AlB2-type ZrB2
functional: DFT (PBEsol)
mean density of states in a window of roughly ±0.2 eV centred on E_F: 0.109 states/eV per atom

HfNi2Sb [Fm-3m]
functional: r2SCAN meta-GGA
mean density of states in a window of roughly ±0.2 eV centred on E_F: 0.322 states/eV per atom
mean carrier speed at the Fermi energy: 7.009 10⁵ m/s

A15 RhCr3 [Pm-3n, no. 223], -1% biaxial strain in the (001) plane
functional: r2SCAN meta-GGA
mean density of states in a window of roughly ±0.2 eV centred on E_F: 1.467 states/eV per atom
strain energy: 4.124 meV atom⁻¹
average in-plane normal stress (+ tensile, − compressive): -5.545 GPa

Pt4Sc5Si [P4/mmm, no. 123]
functional: HSE06 hybrid DFT
remark: doubtful
mean density of states in a window of roughly ±0.2 eV centred on E_F: 0.335 states/eV per atom